DFT results

Task: estimate the rev-vdW-DF2 result for Si substituting for Ga (12-fold site) in ScPt2Ga7 in Fmmm (1 in 21) (remark: doubtful: it includes the strain energy of another functional's geometry).
Answer: substitution energy 0.6 eV